Simulation summary

When a neutral silver vacancy (V(Ag)) (4-fold site) in BaAg2Al2 (P4/nmm) (30-atom cell) is calculated with PBEsol, the density of electronic states g(E) within roughly 0.4 eV on either side of the Fermi level is 0.573 states/eV per atom.
When IrAg8 (I4/mmm) is calculated with PBEsol, the density of electronic states g(E) within roughly 0.4 eV on either side of the Fermi level is 0.469 states/eV per atom.
We ran r2SCAN on TiRhCoSn (F-43m) (remark: not the ground state) and found that its density of electronic states g(E) within roughly 0.4 eV on either side of the Fermi level is 0.242 states/eV per atom, its spin polarisation of the electronic states near the Fermi level is 73.94 % and its highest spin magnetic moment among all atomic sites is 1.650 μB.
When Ga substituting for Zn (site 1 of 3) in YbZn11 (I41/amd) (1 in 22) is calculated with HSE06, the density of electronic states g(E) within roughly 0.4 eV on either side of the Fermi level is 0.194 states/eV per atom.